First-principles data

* Ti at the Σ17 (410)[001] symmetric tilt grain boundary in fcc Cu, substituting for Cu 2.7 Å from the boundary plane, one solute atom per 0.79 nm²: DFT-r2SCAN (remark: this method missed its lab check) E_seg vs. substitutional solute in bulk Cu (E_seg < 0: segregation favored) -0.17 eV